DFT results

Compound	Symmetry	Theory	Remark	top zone-centre optical mode [cm^-1]
ordered CdTe0.2Se0.8	P3m1, No. 156	r²SCAN+rVV10	without LO-TO splitting	201
Ba4CrPa3O12	Im-3m, No. 229	r²SCAN	has imaginary modes; without LO-TO splitting	606